Computed values

Task: estimate the PBEsol result for Zn at the Σ5 twist boundary on the (001) plane of bcc Mo (1.01 solute atoms/nm²) (remark: the same calculation in r2SCAN missed its lab check).
Answer: segregation energy from its most stable site in bulk Mo (negative if bound) (most stable site) -0.48 eV